Simulation summary

Ti3HfN4 (Pmmm), neutral Hf vacancy defect, 32-atom supercell, referenced to the pure elements
functional: PBE
remark: doubtful: it includes the strain energy of another functional's geometry
E_f: 3.33 eV

diamond cubic Si (Fd-3m), neutral Si interstitial, 32-atom cell, from the pure elements
functional: PBE
E_f: 3.74 eV

AlGaPt10P2 (Pmmm), neutral P vacancy defect, 28-atom supercell, referenced to the pure elements
functional: SevenNet-0 (machine-learned potential)
E_f: 2.16 eV

Zn4CdS5 (Cm), neutral S vacancy defect (site 2 of 5), 30-atom supercell, referenced to the pure elements
functional: PBEsol+D3
remark: doubtful: it includes the strain energy of another functional's geometry
E_f: 4.90 eV